formula; system; theory; remark; barrier for 10 Å migration out of its deepest site [eV]
added Mo atom in a-Al3O3N; charge 0, mean over cells; r2SCAN meta-GGA; "not checked against measurements; a learned potential made the glass; an electronic state is unsure"; 3.57
added Ag atom in a-Al3O3N; charge 0, mean over cells; PBEsol on r²SCAN geometries; "not checked against measurements; a learned potential made the glass"; 2.10